Calculated properties

Calculations on oxygen interstitial defect in a-Ga-Zn-O, Ga/Zn = 2/1 (mean over sites, Fermi level at the conduction band minimum, against ½O2) with DD-PBE0 (remark: a learned potential made the glass; not checked against measurements, and a related check on crystals missed) yield a formation energy at charge 0 of 1.08 eV and a formation energy at charge -2 of -3.27 eV.
Calculations on an interstitial Ge defect in the near-interface region of a HfO2/SiO2/Si0.75Ge0.25(001) stack with the Si0.75Ge0.25 strained to match Si (2.3 Å into the amorphous SiO2 from interface 4, the lower (001) face of Si0.75Ge0.25 against SiO2, bonded to 3 O at charge +2, bonded to 1 H + 1 O + 1 Si at charge 0) with TASK (remark: one site in one model; one charge is only metastable; the same calculation in HSE06 missed its lab check) yield an ε(+2/+1) − E_VBM, Si0.75Ge0.25 of -0.53 eV.
Calculations on a substitutional Co dopant in germanium-I (at the measured lattice, charge 0, spin 1/2, about C3v symmetry, nucleus: Ge with 4 Ge at 2.44 to 2.45 Å, 4.01 Å from the atom with the most spin, mean of 3 alike) with hybrid DFT (HSE06) (remark: may be spin-contaminated; the isotropic part lacks core polarization) yield a germanium-73 hyperfine tensor eigenvalue closest to zero of -13.1 MHz, a ⁷³Ge hyperfine principal value A2 (ordered by magnitude) of -14.2 MHz and a ⁷³Ge A-tensor eigenvalue of largest magnitude of -16.5 MHz.
With DFT (r2SCAN), we obtain for Rh diffusion via vacancies in Ti2N (dititanium nitride) (P42/mnm) (on Ti's site, paired with a vacancy of Ti, rich limits set by the pure elements or spontaneous vacancies, ignoring other compounds) (remark: this method missed its lab check; diffusion in real samples may be far faster) an Ea for diffusion, equilibrium cv, Ti-rich of 5.62 eV and an Ea for diffusion, equilibrium cv, N-rich of 3.42 eV.
With hybrid DFT (HSE06), we obtain for Pd on Ti's site in tetragonal SrTiO3 (I4/mcm) (net spin 1 μB at charge -1 and 2 μB at charge -2) (remark: depends on the cell's size; may include a distortion of the host itself) a (1−/2−) defect level above the top of the valence band of 2.26 eV and a (1−/2−) defect level below the bottom of the conduction band of 1.10 eV.
With LC-ωPBE-D3(BJ)/SMD//B3LYP-D4, we obtain for aqueous Ge-Si scission with HF2⁻ as the etching species (Ge(OH)F2-SiH3 cluster for SiGe) (3 further explicit waters, etchant at 1 mol/L, associative path) (remark: this method missed its lab check; the change with temperature is unreliable; ωB97M-V's barriers for Ge and SiGe are far above those from measured etch rates) a log10(k_Eyring/s⁻¹) per bond at 80 °C with 1 mol/L etchant of -12.6.
Calculations on dissociation of adsorbed cyclo[CCHCHCHCH] into cyclo[CCCHCHCH]* and H* on Si/Ti-terminated Ti5Si3(0001) with harmonic transition-state theory on rev-vdW-DF2 (remark: this method missed its lab check on barriers; the program warned about an electronic state) yield a log10 kf(200 °C) in s⁻¹ of 10.9, a log10 kf(300 °C) in s⁻¹ of 11.2, a log10 kf(400 °C) in s⁻¹ of 11.5 and a log10 of the site-normalized backward rate constant in s⁻¹ at unit coverages, 300 °C of -3.2.
Calculations on the dissociation of adsorbed CH3C(CH2)NCCHN into adsorbed CH3C(CH)NCCHN and H on the Co/Si-terminated CoSi2(110) surface with r2SCAN+rVV10//rev-vdW-DF2 (remark: not checked against measurements) yield an energy change of the surface reaction, each species adsorbed on its own of -0.11 eV.
Calculations on the dissociation of adsorbed (CH3)2NNH2 into adsorbed CH3N(CH2)NH2 and H on NH-precovered Ir(111) (7.8 NH per nm²) (1.03 nm² cell) with optB88-vdW//rev-vdW-DF2 (remark: the same calculation in rev-vdW-DF2 missed its lab check on clean surfaces' barriers; the layer has a lower arrangement that the search missed) yield an energy barrier for the surface reaction from the adsorbed initial state of 1.54 eV and an Ea,app (from the gas-phase reactant) of 0.68 eV.
Calculations on the etch step (*NH)2(*O)Si(OH) + HF(g) → (*NH)2(*O)SiF + H2O(g) (HF replacing OH) on a-Si2N2O (1.7 NH2 nm⁻², 3.4 OH nm⁻², 3.4 NH nm⁻²) (at the Si that starts bonded to O at 1.62, O at 1.66, N at 1.70 and N at 1.73 Å, whose 1.62 Å bond breaks, 1.18 nm² cell) with transition-state theory on rev-vdW-DF2//r2SCAN+rVV10 (remark: r2SCAN+rVV10 missed its lab check on barriers; its edge-sharing tetrahedra may be unusually reactive; one patch of a glass that a learned potential made; one site of one small amorphous model; the surface is metastable, as it has a lower form) yield a common logarithm of the rate coefficient in s⁻¹ for crossing the barrier from the adsorbed state at 25 °C of -11.9, a common logarithm of the rate coefficient in s⁻¹ for crossing the barrier from the adsorbed state at 250 °C of -1.5 and a common logarithm of the rate coefficient in s⁻¹ for crossing the barrier from the adsorbed state at 600 °C of 4.1.
With LAK with a full core hole on r2SCAN geometries, we obtain for the mean spectrum of 64 random O atoms in amorphous InGaZnO4 (cooled at 270 K/ps) (defect-free, 1 eV broadening, energy scale calibrated to ZnO's measured peak) (remark: not checked against measurements; a learned potential made the glass) a X-ray absorption cross section at the single peak of the oxygen K edge of 0.92 Mb.
With DFT (r2SCAN), we obtain for Zr diffusion along the Σ5 (310)[001] symmetric tilt grain boundary in bcc Mo (remark: this method missed its lab check) an excess energy of Zr on a substitutional site over the most favorable Zr configuration there of 0.00 eV, a relative energy of the substitutional Zr–vacancy pair on Mo sites, referenced to the most stable Zr state there of 1.04 eV and a Zr interstitial(cy) energy relative to the Zr ground-state configuration there of 2.07 eV.
Calculations on an O vacancy with added H near the interface of amorphous HfO2 on amorphous SiO2 (model 2) (0.3 Å into the amorphous HfO2 from interface 1) with HISS (remark: one site in one model; a metastable level in HSE06; the same calculation in HSE06 missed its lab check) yield an Et − Ev (0/-1), a-HfO2 of 4.48 eV.
Calculations on the etch step (*Si)2(*SiH)SiH + CF3(g) → (*Si)2(*SiH)Si• + CHF3(g) (CF3• taking H) on Si(100)-2×1 with the dangling bond of every dimer atom saturated by one H (1.18 nm² cell) with transition-state theory on HSE06-D3(BJ)//r2SCAN+rVV10 with a ωB97M-V cluster correction (remark: r2SCAN+rVV10 missed its lab check on barriers; semilocal DFT tends to lower or remove radicals' barriers) yield a base-10 logarithm of the reaction rate in s⁻¹ per unoccupied site, starting from the gaseous reactant at 1 Torr and 25 °C of 2.6, a base-10 logarithm of the reaction rate in s⁻¹ per unoccupied site, starting from the gaseous reactant at 1 Torr and 250 °C of 2.7, a base-10 logarithm of the reaction rate in s⁻¹ per unoccupied site, starting from the gaseous reactant at 1 Torr and 600 °C of 2.9 and a common logarithm of the rate coefficient in s⁻¹ for crossing the barrier from the adsorbed state at 25 °C of 11.0.
Calculations on AlBr adsorbed on Al-terminated D023-ZrAl3(110) with detailed balance with unit sticking on rev-vdW-DF2 (remark: this method missed its lab check on binding energies; some starts fell apart, so it may be short-lived) yield a base-10 logarithm of the desorption rate constant in s⁻¹ at 200 °C of -3.8, a base-10 logarithm of the desorption rate constant in s⁻¹ at 300 °C of -0.4 and a base-10 logarithm of the desorption rate constant in s⁻¹ at 400 °C of 1.9.
Calculations on the reaction I* + H* → HI(g) (recombinative desorption) at two neighbouring top atoms (Ge-I and Ge-H) on otherwise H-saturated Si(111) (1.15 nm² cell) with r2SCAN+rVV10 (remark: not checked against measurements) yield an energy of reaction to the separated products of 2.81 eV.
With harmonic transition-state theory on rev-vdW-DF2, we obtain for Si2H6(ads) → SiH3SiH2(ads) + H(ads) on Rh(111) with 1.3 nm⁻² of preadsorbed hexafluoroacetylacetonate (1.57 nm² cell, hfac: hexafluoroacetylacetonate) (remark: this method missed its lab check on clean surfaces' barriers; it may split as it lands; no saddle was found on the path; further bonds break past the saddle) a log10 kf(200 °C) in s⁻¹ of 12.9, a log10 kf(300 °C) in s⁻¹ of 13.0 and a log10 kf(400 °C) in s⁻¹ of 13.1.
With HSE06 on r2SCAN geometries, we obtain for an O atom (bonded to 3 Ga; 2.39 Å from the defect) at an O vacancy holding two H (charge 0; as two H on metals; the missing O was bonded to 2 Ga and 1 Zn; nearest metals Ga at 1.7 Å, Ga at 1.9 Å, Zn at 2.0 Å, Ga at 3.0 Å and Ga at 3.2 Å) in amorphous gallium-zinc oxide (5:1 Ga:Zn) (remark: such values missed their lab check; a learned potential made the glass) a C_Q(¹⁷O) of 6.40 MHz.
Calculations on an N atom (in C6H18N3Ta; bonded to 2 C and Ta; one of 3 alike) of the adsorbed product of the step O-Ta(NMe2)4* + H → O-Ta(NMe2)3* + HNMe2 (earlier: Ta(NMe2)5 binds at O-H and loses NMe2 as HNMe2) on silanol-terminated SiO2 (α-cristobalite, (101) face) with 4.9 single ≡Si–OH sites per nm² (coverage 0.61 per nm²) with PBEsol ΔSCF on r2SCAN+rVV10 geometries (remark: not checked against measurements; the product may have lower forms) yield a N 1s BE shift, ref. N bonded to 2 C and Ta in gaseous Ta(NMe2)5, averaged over 5 such atoms of 0.87 eV.
With rev-vdW-DF2, we obtain for one Sn atom on free-standing monolayer 1H-NbS2 with two S vacancies, one in each face and as close as they can be (where it lands) a shortest Sn–S interatomic distance of 2.75 Å.
With HISS, we obtain for Si on Y's site in cubic Y2O3 (Ia-3) (on the Y site with 6 O neighbours at a mean 2.28 Å, net spin 1 μB at charge +2 and 0 μB at charge +1) a total mass-weighted distortion ΔQ (+2/+1) of 2.86 amu^½ Å and a peak atomic displacement for the +2/+1 charge-state pair of 0.16 Å.
With r2SCAN molecular dynamics, we obtain for the recoil ejection of HfF from the surface of (-111) facet of monoclinic HfO2, bare before replacement of O by 2 F at 1.5 nm⁻² (kick along the outward normal to the group HfF as a whole with ligands that it shared with its neighbours, which has 6 Hf-O and 1 F-Hf bonds to the surface and whose Hf lies 1.93 Å below the highest atom, 1.31 nm² cell at 0 K, one trajectory after a recoil of 25.41 eV, the departing fragment being the kicked atoms with any ligands that hung on them, less any that have broken away) a Δz(t = 231.02 fs) of the outgoing fragment of 6.53 Å.
Calculations on a free-standing 0.93 nm thick (010) film of RhSi (rhodium monosilicide) (Pnma) (6 atomic layers) with RPBE on rescaled r2SCAN geometries yield a g(EF), electronic density of states per atom at the Fermi level of 0.395 states/(eV atom).
With rev-vdW-DF2, we obtain for a bilayer of SnSSe (Se-Sn-S from the bottom) on SnS2 in AbC BcA stacking (sites lettered from the bottom, anions in capitals, strained to a common lattice) (remark: not checked against measurements; sensitive to the choice of valence shells) a ΔE_stack vs. AbC AbC of 19.99 meV per unit cell and a distance from the top atomic plane of the lower layer to the bottom atomic plane of the upper layer of 3.102 Å.
With hybrid DFT (HSE06), we obtain for a Si vacancy near the interface of HfO2 on Si(001) (0.3 Å into the Si from interface 2, the lower (001) face of Si against HfO2, at a site bonded to 2 O + 2 Si) (remark: one site in one model; this method missed its lab check) an isotropic Si-29 hyperfine coupling constant of the atom with the largest spin density, charge state -3 of -481.4 MHz.
Calculations on Be on C's site in 4H-SiC (P63mc) (4H polytype, charge +1, spin 3/2, on the quasi-cubic site of C, about C3v symmetry, nucleus: C with 4 Si at 1.87 to 1.89 Å, 3.12 Å from the atom with the most spin, mean of 6 alike) with hybrid DFT (HSE06) (remark: this charge is never the stable one) yield an isotropic ¹³C hyperfine coupling constant of 5.69 MHz, an axial component b of the carbon-13 hyperfine tensor (A∥ = a + 2b) of 2.41 MHz, a net spin within the atom's Voronoi cell of 0.067 electrons, a spin-up minus spin-down s occupation in the atom's PAW sphere of 0.004 electrons and a p-projected spin magnetization within the atom's PAW sphere of 0.038 electrons.
With DFT (PBEsol), we obtain for zinc-blende-type ZnS alloyed with Ca at a cation fraction of 25% (stress-free, one quasi-random Zn36Ca12S48 cell) (remark: not checked against measurements) an energy referenced to the wurtzite polymorph of 27.9 meV per formula unit.
Calculations on substitutional Ge_(1−x)Cd_x (Fd-3m, x = 3.12%, [Cd] = 1.4×10²¹ cm⁻³) (periodic array of neutral dopants, at the undoped r2SCAN lattice, no spin-orbit coupling, conduction band edge taken at L) with DFT (r2SCAN) (remark: the same calculation in HSE06 missed its lab check; the band edge that is followed isn't the host's outermost in this method) yield a calculated host band gap change from the same number of free holes alone (jellium countercharge, no dopant atoms) of 0.030 eV.
With DFT (r2SCAN), we obtain for an O atom (bonded to 1 In and 2 Ga; 3.55 Å from the defect) at interstitial H (charge +1; as a hydroxyl; nearest metals Ga at 2.4 Å, In at 2.8 Å, Ga at 2.8 Å, In at 3.0 Å and Ga at 3.1 Å) in amorphous indium-gallium oxide (1:2 In:Ga) (remark: not checked against measurements; a learned potential made the glass; without the cell's charged background, about 0.2 eV higher per unit of positive charge; with the core hole its sign may differ) a ΔEB(O 1s, initial state) with respect to the pristine-film O average of -0.06 eV and a defect-induced initial-state shift in the O 1s binding energy of the same atom of 0.00 eV.
Calculations on Au adsorbed on free-standing single-layer WSi2N4 with rev-vdW-DF2 (remark: not checked against measurements) yield a zero-charge defect formation energy, bulk fcc gold reservoir of 2.94 eV.
Calculations on the reaction 2 MoOCl4(g) + 4 SiH3Cl(g) → MoSi2(s) + MoO2Cl2(g) + 2 SiCl2(g) + 3 Cl2(g) + 6 H2(g) with rev-vdW-DF2 (remark: this method missed its lab check, putting depositions too far uphill) yield a ΔEel for the reaction of 7.06 eV, a free energy change of the reaction at 200 °C, 1 bar of each gas of 3.30 eV, a free energy change of the reaction at 300 °C, 1 bar of each gas of 2.60 eV and a free energy change of the reaction at 400 °C, 1 bar of each gas of 1.89 eV.
Calculations on a Zn atom (bonded to 4 O; 3.81 Å from the defect) at interstitial H (charge -1; as H on metal; nearest metals Zn at 1.7 Å, Zn at 1.7 Å, Ga at 2.9 Å, Zn at 3.1 Å and Ga at 3.4 Å) in amorphous phase of In-Ga-Zn-O with 1:3:6 cation stoichiometry with DFT (r2SCAN) (remark: not checked against measurements; a learned potential made the glass; usually not the lowest form at this charge; without the cell's charged background, about 0.2 eV higher per unit of positive charge; with the core hole its sign may differ) yield a ΔEB(Zn 1s, initial state) with respect to the pristine-film Zn average of -0.12 eV and a defect-induced initial-state shift in the Zn 1s binding energy of the same atom of -0.09 eV.